AgCu7S4 in Cm, monoclinic; rVV10; mean atomic volume 15.9 Å³ per atom
KSe2Y in P-3m1, trigonal; r2SCAN; mean atomic volume 29.5 Å³ per atom